Simulation summary

| Crystal | Space group | Functional | Remark | me* [m_0] |
|---|---|---|---|---|
| MgCd4S2Se3 | #44 | TM | - | 0.13 |
| Sn3PtS6Se2 | #156 | vdW-DF-cx | doubtful: the gap is so narrow that the bands may be inverted | 0.53 |
| K3F2Br | Immm | DFT (LDA) | - | 0.45 |
| MgPtO3 | Cmcm | DFT-r2SCAN | doubtful | 1.24 |
| strontium mercury fluoride (Sr2HgF6) | #71 | DFT-PBEsol | - | 0.69 |
| KNbTe2 | P-6m2 | DFT (LDA) | - | 0.62 |
| CsKH2Cl4 | #97 | DFT-r2SCAN | - | 0.45 |
| NaIn2I3 | Immm | SCAN+rVV10 | - | 0.39 |
| sodium lithium tin oxide (Na3LiSn2O6) | #1 | DFT (LDA) | - | 0.39 |
| francium rubidium potassium hydride (FrRbKH3) | #12 | DFT-PBEsol | doubtful | 0.42 |
| magnesium lead sulfide (Mg2PbS3) | #164 | DFT-PBEsol | - | 0.37 |
| half-Heusler VCoGe | - | LDA (VWN) | - | 0.37 |
| BaCaOS | #186 | r²SCAN+D4 | - | 0.38 |
| AgAl3As2Se2 | #115 | r²SCAN+D3(BJ)-ATM | - | 0.17 |
| Ba2InAsO6 | #225 | DFT-HSE06 | - | 0.19 |
| Cu2Al2SeS3 | #5 | HLE17 | - | 0.26 |
| barium calcium oxide (BaCa4O5) | #12 | r²SCAN+D3(BJ) | doubtful | 0.57 |
| magnesium silver indium sulfide (Mg2AgInS4) | #121 | TASK | - | 0.32 |
| Ba2Ca2As2O | I4/mmm | DFT-r2SCAN | - | 0.24 |
| potassium magnesium tin telluride (K2MgSnTe4) | #121 | DFT-r2SCAN | - | 0.40 |
| SnPb4Se2Te3 | #160 | BLYP | doubtful | 0.13 |
| Ga4SiGeSe2 | I-4 | HISS | doubtful | 0.10 |
| Hf2GeSiO8 | #12 | BEEF-vdW | - | 0.40 |
| BaSrMg2SeS3 | #25 | MS1 | - | 0.49 |